Computed values

- rock-salt AgCl(001) slab, 11.2 Å thin film: PBE mean nearest-neighbour (NN) spacing 2.780 Å, vertical distance between the film's topmost and bottommost nuclei 8.584 Å, minimum nearest-neighbour distance 2.755 Å
- MgCdS₂ (P4/mmm): PBEsol (remark: doubtful: the gap is so narrow that the bands may be crossed or inverted) computed VBM–CBM gap 0.08 eV
- Pt₂Se₃Te (P3̄m1), Seᵢ× center, vs. pure elements, 36 atoms/cell: PET-OMAD-S (machine-learned potential) (remark: doubtful: it includes the strain energy of another functional's geometry) E_f 1.88 eV
- WTiO₄ (I4̄m2): PET-OMAD-S (machine-learned potential) lowest ω_opt(Γ) (< 0 if imaginary) -51.29 1/cm
- SnGeSi₄ (Cm): PET-OMAD-S (machine-learned potential) bulk modulus K 73 GPa
- LiScTe₄ (P2₁/c): PBEsol computed VBM–CBM gap 0.00 eV
- Al4B2P5N (P1): PBEsol+D3 hole conductivity effective mass (directional harmonic mean) 0.426 m₀
- BP (P6₃/mmc), Si(P) center, 1 in every 18 substituted: rev-vdW-DF2 energy of substitution 1.72 eV
- Nb₂CAs MAX phase, Hᵢ× center, vs. pure elements, 32 atoms/cell: AM05 (remark: doubtful: it includes the strain energy of another functional's geometry) E_f 1.15 eV
- WMoS₄ (Cm), two-dimensional crystal, 2-layer slab: PBE+rVV10L (remark: doubtful) CBM depth below vacuum 4.05 eV
- BaCu₂As₂ (I4/mmm): r2SCAN cell volume per atom 20.8 Å³ per atom
- HfZr3C3N (Amm2): optB88-vdW density of states within about 0.4 eV of the Fermi energy 0.195 states/eV per atom, ΔE_mix vs. Cmmm HfZr₃N₄ and Cmmm HfZr₃C₄ -42.29 meV atom⁻¹
- cassiterite (SnO₂), Vac(Sn)× center, O-rich limit, 24-atom supercell: PBEsol E_f 7.17 eV
- Cd₄Te₃Se (P4̄3m), Sb(Te) center, 1 in every 12 substituted: LDA computed energy gap between occupied and unoccupied states 0.000 eV
- BiSbTe₃ (P2₁/m), two-dimensional crystal, 2-layer slab: PBE+D3 CBM depth below vacuum 4.37 eV
- In3Ga3Se4S2, sheet: r2SCAN (remark: doubtful: it includes the strain energy of another functional's geometry) alloy formation energy referenced to the corresponding In₃Se₂S and Ga₃Se₂S sheets 17.45 meV atom⁻¹